tetragonal TiCo4Ag3 (I4/mmm) / PBEsol+DMFT / max. long-lived d moment (PM state) 1.000 μ_B / maximum instantaneous local moment of a d shell 1.637 μ_B / quasiparticle mass enhancement factor m*/m_b 3.230
PtNi (R-3m) / PBEsol+DMFT / max. long-lived d moment (PM state) 0.520 μ_B / maximum instantaneous local moment of a d shell 1.056 μ_B / quasiparticle mass enhancement factor m*/m_b 2.355
Fe3Ge (Pm-3m), +1.6% biaxial strain in the (001) plane / PBEsol+DMFT / max. long-lived d moment (PM state) 1.963 μ_B / maximum instantaneous local moment of a d shell 2.408 μ_B
K2NiBr5 (I4mm) / PBEsol+DMFT / max. long-lived d moment (PM state) 1.042 μ_B / maximum instantaneous local moment of a d shell 1.405 μ_B
MoMn2Pt (C2/m) / PBEsol+DMFT / max. long-lived d moment (PM state) 1.190 μ_B / maximum instantaneous local moment of a d shell 2.341 μ_B / quasiparticle mass enhancement factor m*/m_b 2.471
tetragonal BaLaCuS4 (I4mm) / PBEsol+DMFT / max. long-lived d moment (PM state) 0.006 μ_B / maximum instantaneous local moment of a d shell 0.339 μ_B / quasiparticle mass enhancement factor m*/m_b 1.001
tetragonal MnCo2Ga3 (P4/mmm) / PBEsol+DMFT / max. long-lived d moment (PM state) 2.375 μ_B / maximum instantaneous local moment of a d shell 2.856 μ_B
Co2Zn2Si (P-3m1) / PBEsol+DMFT / max. long-lived d moment (PM state) 0.124 μ_B / maximum instantaneous local moment of a d shell 1.328 μ_B / quasiparticle mass enhancement factor m*/m_b 1.315
trigonal HfVSe3Te (P3m1), in the HfSnSe3Te lattice / PBEsol+DMFT / max. long-lived d moment (PM state) 1.575 μ_B / maximum instantaneous local moment of a d shell 2.184 μ_B / quasiparticle mass enhancement factor m*/m_b 2.636
rhombohedral MnFe2Co (R-3m) / PBEsol+DMFT / max. long-lived d moment (PM state) 3.052 μ_B / maximum instantaneous local moment of a d shell 3.370 μ_B
Ti3Pt (Pm-3n), at 4.5 GPa / PBEsol+DMFT / max. long-lived d moment (PM state) 0.185 μ_B / maximum instantaneous local moment of a d shell 1.641 μ_B / quasiparticle mass enhancement factor m*/m_b 1.200
orthorhombic W2Ti (Cmcm) / PBEsol+DMFT / max. long-lived d moment (PM state) 0.105 μ_B / maximum instantaneous local moment of a d shell 1.594 μ_B / quasiparticle mass enhancement factor m*/m_b 1.049
trigonal TaV2Pd9 (P-3m1) / PBEsol+DMFT / max. long-lived d moment (PM state) 2.268 μ_B / maximum instantaneous local moment of a d shell 2.729 μ_B
VFeSb (P63/mmc), -1.5% uniaxial strain along [1-100] / PBEsol+DMFT / max. long-lived d moment (PM state) 0.662 μ_B / maximum instantaneous local moment of a d shell 2.016 μ_B / quasiparticle mass enhancement factor m*/m_b 1.696
hexagonal Li5Ni (P-62m) / PBEsol+DMFT / max. long-lived d moment (PM state) 0.113 μ_B / maximum instantaneous local moment of a d shell 0.903 μ_B / quasiparticle mass enhancement factor m*/m_b 1.225
cubic TaRhPb (F-43m), in the TaRhSn lattice / PBEsol+DMFT / max. long-lived d moment (PM state) 0.000 μ_B / maximum instantaneous local moment of a d shell 1.204 μ_B
delafossite PdCoO2, +1.6% isotropic strain within the (10-10) plane / PBEsol+DMFT / max. long-lived d moment (PM state) 0.091 μ_B / maximum instantaneous local moment of a d shell 1.043 μ_B / quasiparticle mass enhancement factor m*/m_b 1.268
hexagonal TiNbAlN (P-6m2) / PBEsol+DMFT / max. long-lived d moment (PM state) 0.116 μ_B / maximum instantaneous local moment of a d shell 1.688 μ_B / quasiparticle mass enhancement factor m*/m_b 1.137
monoclinic Ba2CrSbO6 (C2/m), in the Sr2CrSbO6 lattice / PBEsol+DMFT / max. long-lived d moment (PM state) 2.918 μ_B / maximum instantaneous local moment of a d shell 3.054 μ_B
MoSbBi (I4/mmm), +0.5% biaxial strain in the (001) plane / PBEsol+DMFT / max. long-lived d moment (PM state) 0.129 μ_B / maximum instantaneous local moment of a d shell 1.762 μ_B / quasiparticle mass enhancement factor m*/m_b 1.077
orthorhombic ZrMoGe4 (Cmmm) / PBEsol+DMFT / max. long-lived d moment (PM state) 0.057 μ_B / maximum instantaneous local moment of a d shell 1.779 μ_B / quasiparticle mass enhancement factor m*/m_b 1.043
NiRe2O8 (P-3m1), +3% biaxial strain in the (0001) plane / PBEsol+DMFT / max. long-lived d moment (PM state) 1.833 μ_B / maximum instantaneous local moment of a d shell 1.890 μ_B
CoCu5 (Cmmm), on the lattice of PdCu5 / PBEsol+DMFT / max. long-lived d moment (PM state) 1.429 μ_B / maximum instantaneous local moment of a d shell 1.755 μ_B / quasiparticle mass enhancement factor m*/m_b 5.327
MgMo2O4 (Fd-3m), at 3 GPa / PBEsol+DMFT / max. long-lived d moment (PM state) 0.382 μ_B / maximum instantaneous local moment of a d shell 1.759 μ_B / quasiparticle mass enhancement factor m*/m_b 1.469